* amorphous In-Ga-Zn-O (In:Ga:Zn = 2:1:1), Ga atom (neighbours O at 1.82, 1.84 and 1.90 Å; H at 1.60 Å; nearest metal Ga at 3.06 Å; 1.6 Å from the defect) at an O vacancy holding one H (charge -1; as H on metal; the missing O was bonded to 2 In and 1 Ga; nearest metals In at 2.0 Å, In at 2.1 Å, Ga at 2.1 Å, Zn at 2.7 Å and Zn at 3.2 Å): LAK ΔSCF on r²SCAN geometries (remark: not checked against measurements; a learned potential made the glass; it may ionize in a larger cell; metals trap two of the electrons, and in HSE06 such forms are almost never as stable as charge +1; without the cell's charged background, about 0.2 eV higher per unit of positive charge) Ga 2p core-level shift (CLS) from the mean Ga binding energy in the pristine film -0.31 eV
* wurtzite GaN [P6_3mc], Ni interstitial defect, charge 0, atom: Ga with 3 N at 1.87 to 2.27 Å and 1 Ni at 2.08 Å, 2.1 Å from the defect: r²SCAN ΔSCF (remark: such values missed their lab check, which had only other elements) Ga 2p core-level shift relative to the perfect crystal 0.05 eV, Ga 2p initial-state CLS vs. defect-free bulk 0.38 eV, core-hole screening component of the gallium 2p XPS chemical shift vs. the defect-free crystal -0.33 eV
* amorphous In-Ga-Zn oxide (In:Ga:Zn = 2:3:1), Ga atom (with a share of the trapped electrons; neighbours O at 1.86, 1.87 and 1.97 Å; nearest metal Ga at 2.39 Å; 2.34 Å from the defect) at interstitial H (charge -1; as a hydroxyl; nearest metals Ga at 2.3 Å, Zn at 2.5 Å, In at 2.6 Å, Ga at 3.1 Å and In at 3.1 Å): LAK ΔSCF on r²SCAN geometries (remark: not checked against measurements; a learned potential made the glass; metals trap two of the electrons, and in HSE06 such forms are almost never as stable as charge +1; includes a lasting rearrangement of the glass; without the cell's charged background, about 0.2 eV higher per unit of positive charge) Ga 2p core-level shift (CLS) from the mean Ga binding energy in the pristine film -0.49 eV
* amorphous In-Ga-Zn-O (In:Ga:Zn = 1:3:6), Ga atom (neighbours O at 1.85, 1.89, 1.89 and 1.91 Å; nearest metal Ga at 2.95 Å), sample 6, generated by quenching, no defect introduced: LAK ΔSCF on r²SCAN geometries (remark: not checked against measurements; a learned potential made the glass) Ga 2p core-level shift (CLS) from the mean Ga binding energy in the pristine film 0.41 eV
* a-InGaO (In:Ga = 1:2), Ga atom (neighbours O at 1.80, 1.92 and 1.93 Å; H at 1.53 Å; nearest metal Ga at 2.89 Å; 1.53 Å from the defect) at an O vacancy holding two H (charge +2; as one H on metal and a hydroxyl; the missing O was bonded to 2 In and 1 Ga; nearest metals Ga at 1.9 Å, In at 2.3 Å, In at 2.4 Å, In at 3.4 Å and Ga at 3.5 Å): HSE06 ΔSCF on r²SCAN geometries (remark: not checked against measurements; a learned potential made the glass; includes a lasting rearrangement of the glass; without the cell's charged background, about 0.2 eV higher per unit of positive charge) Ga 2p core-level shift (CLS) from the mean Ga binding energy in the pristine film -0.06 eV
* a-GaZnO (Ga:Zn = 5:1), Ga atom (neighbours O at 1.82, 1.82, 1.82 and 1.95 Å; nearest metal Ga at 3.00 Å; 2.41 Å from the defect) at interstitial H (charge +1; as a hydroxyl; nearest metals Ga at 2.4 Å, Ga at 2.4 Å, Ga at 2.4 Å, Ga at 2.5 Å and Ga at 2.9 Å): HSE06 ΔSCF on r²SCAN geometries (remark: not checked against measurements; a learned potential made the glass; without the cell's charged background, about 0.2 eV higher per unit of positive charge) Ga 2p core-level shift (CLS) from the mean Ga binding energy in the pristine film 0.48 eV
* amorphous Ga-Zn oxide (Ga:Zn = 1:1), metal with a share of the trapped electrons at interstitial H (charge -1; with two electrons trapped on metals): r²SCAN ΔSCF (remark: not checked against measurements; a learned potential made the glass; without the cell's charged background, about 0.2 eV higher per unit of positive charge; some sites may ionize in a larger cell; most sites include a lasting rearrangement of the glass) avg. ΔBE(Ga 2p) (38 Ga sites, vs. mean Ga BE of the defect-free film) -0.52 eV, min. ΔBE(Ga 2p) (38 Ga sites, vs. mean Ga BE of the defect-free film) -1.06 eV, Ga 2p core-level shift (CLS) from the mean Ga 2p BE of the defect-free film, maximum across the 38 sites that are Ga 0.06 eV, avg. ΔBE(Zn 2p) (27 Zn sites, vs. mean Zn BE of the defect-free film) -0.09 eV, min. ΔBE(Zn 2p) (27 Zn sites, vs. mean Zn BE of the defect-free film) -0.70 eV, Zn 2p core-level shift (CLS) from the mean Zn 2p BE of the defect-free film, maximum across the 27 sites that are Zn 0.68 eV
* amorphous In-Ga-Zn oxide (In:Ga:Zn = 1:4:1), Ga atom (neighbours O at 1.81, 1.85, 1.90 and 2.02 Å; nearest metal Ga at 3.15 Å; 1.64 Å from the defect) at an O vacancy (charge +2; the missing O was bonded to 3 Ga; nearest metals Ga at 1.6 Å, Ga at 2.3 Å, Ga at 3.0 Å, Ga at 3.2 Å and Ga at 3.3 Å): LAK ΔSCF on r²SCAN geometries (remark: not checked against measurements; a learned potential made the glass; includes a lasting rearrangement of the glass; without the cell's charged background, about 0.2 eV higher per unit of positive charge) Ga 2p core-level shift (CLS) from the mean Ga binding energy in the pristine film 0.38 eV
* a-GaZnO (Ga:Zn = 2:1), Ga atom (with a share of the trapped electrons; neighbours O at 1.83, 1.83 and 2.00 Å; nearest metal Ga at 2.42 Å; 1.48 Å from the defect) at an O vacancy with one H 3.6 Å away (charge -1; as H on metal; the missing O was bonded to 2 Ga and 1 Zn; the metals nearest to the vacant site are Ga at 1.5 Å, Ga at 1.6 Å, Zn at 2.1 Å, Ga at 3.2 Å and Ga at 3.2 Å): LAK ΔSCF on r²SCAN geometries (remark: not checked against measurements; a learned potential made the glass; metals trap two of the electrons; includes a lasting rearrangement of the glass; without the cell's charged background, about 0.2 eV higher per unit of positive charge) Ga 2p core-level shift (CLS) from the mean Ga binding energy in the pristine film -0.86 eV
* fully strained Al0.25Ga0.75N on (0001) GaN, Ga atom (bonded to 1 H at 1.84 Å and 4 N at 1.97 to 2.04 Å; bonded to the added H; 4.2 Å into the Al0.25Ga0.75N from the interface at the Ga face (0001) of GaN) at interstitial H (charge -1; 4.8 Å into the Al0.25Ga0.75N from the interface at the Ga face (0001) of GaN) in a stack: HSE06 ΔSCF (remark: atoms' shifts narrowly missed their lab check; one small model of the interface; the alloy is an ordered stand-in; includes this model's interface dipole) Ga 2p XPS peak shift towards higher binding energy from the mean peak position inside defect-free GaN -0.59 eV
* amorphous In-Ga-Zn-O (In:Ga:Zn = 10:1:1), Ga atom (with a share of the trapped electrons; neighbours O at 1.84, 1.86 and 1.94 Å; nearest metal In at 2.76 Å; 1.69 Å from the defect) at an O vacancy (charge 0; the missing O was bonded to 2 In, 1 Ga and 1 Zn; nearest metals In at 1.4 Å, Ga at 1.7 Å, In at 2.5 Å, Zn at 2.6 Å and In at 3.5 Å): LAK ΔSCF on r²SCAN geometries (remark: not checked against measurements; a learned potential made the glass) Ga 2p core-level shift (CLS) from the mean Ga binding energy in the pristine film -0.66 eV
* a-InGaO (In:Ga = 1:5), Ga atom (neighbours O at 1.81, 1.84, 1.85 and 1.88 Å; nearest metal Ga at 2.99 Å; 2.52 Å from the defect) at interstitial H (charge +1; as a hydroxyl; nearest metals Ga at 2.3 Å, Ga at 2.5 Å, Ga at 2.7 Å, In at 2.9 Å and In at 3.1 Å): r²SCAN ΔSCF (remark: not checked against measurements; a learned potential made the glass; without the cell's charged background, about 0.2 eV higher per unit of positive charge) Ga 2p core-level shift (CLS) from the mean Ga binding energy in the pristine film -0.03 eV
* amorphous In-Ga-Zn-O (In:Ga:Zn = 2:1:3), Ga atom (neighbours O at 1.85, 1.86 and 1.90 Å; H at 1.57 Å; nearest metal Zn at 3.03 Å; 1.57 Å from the defect) at an O vacancy holding one H (charge +1; as H on metal; the missing O was bonded to 1 Ga and 2 Zn; nearest metals Ga at 1.8 Å, Zn at 1.9 Å, Zn at 2.1 Å, Zn at 2.9 Å and Ga at 3.3 Å): LAK ΔSCF on r²SCAN geometries (remark: not checked against measurements; a learned potential made the glass; without the cell's charged background, about 0.2 eV higher per unit of positive charge) Ga 2p core-level shift (CLS) from the mean Ga binding energy in the pristine film 0.27 eV
* Ga2O3 with an amorphous structure, Ga atom (neighbours O at 1.82, 1.82, 1.85, 2.10 and 2.19 Å; nearest metal Ga at 2.94 Å; 2.52 Å from the defect) at interstitial H (charge +1; as a hydroxyl; nearest metals Ga at 2.5 Å, Ga at 2.5 Å, Ga at 2.6 Å, Ga at 2.8 Å and Ga at 2.8 Å): HSE06 ΔSCF on r²SCAN geometries (remark: not checked against measurements; a learned potential made the glass; without the cell's charged background, about 0.2 eV higher per unit of positive charge) Ga 2p core-level shift (CLS) from the mean Ga binding energy in the pristine film 0.13 eV
* amorphous In-Ga-Zn-O (In:Ga:Zn = 1:2:1), Ga atom (with a share of the trapped electrons; neighbours O at 1.91, 1.92 and 1.93 Å; nearest metal Ga at 2.57 Å; 1.44 Å from the defect) at an O vacancy (charge 0; the missing O was bonded to 1 In and 2 Ga; nearest metals Ga at 1.4 Å, Ga at 1.5 Å, In at 3.3 Å, In at 3.4 Å and Ga at 3.5 Å): HSE06 ΔSCF on r²SCAN geometries (remark: not checked against measurements; a learned potential made the glass; includes a lasting rearrangement of the glass) Ga 2p core-level shift (CLS) from the mean Ga binding energy in the pristine film -0.22 eV